Calculated properties

Calculations on Zn2SnS4 [I-42m] with the Wannier-Mott model (on r²SCAN's masses and permittivity) (remark: by the Wannier-Mott model) yield a first singlet exciton binding energy using G0W0 levels of 0.0804 eV.